{"formula": "wurtzite AlN", "sg": "P6₃mc, #186", "case": "Hᵢ–Hf_Al center, charge -1, spin 1/2, about C1 symmetry, nucleus: Al with 4 N at 1.87 to 1.92 Å, 2.97 Å from the atom with the most spin", "xc": "DD-PBE0 on HSE06 geometries", "²⁷Al nuclear quadrupole coupling constant (NQCC) [MHz]": -1.96, "net unpaired spin inside the atomic Voronoi polyhedron [electrons]": 0.120}
{"formula": "alpha-Al2O3", "sg": "R-3c", "case": "Ni on Al's site, charge -1, spin 1, about C3 symmetry, nucleus: Al with 6 O at 1.81 to 1.99 Å, 3.21 Å from the atom with the most spin, mean of 3 alike", "xc": "DD-PBE0 on HSE06 geometries", "²⁷Al nuclear quadrupole coupling constant (NQCC) [MHz]": -3.89, "net unpaired spin inside the atomic Voronoi polyhedron [electrons]": 0.000}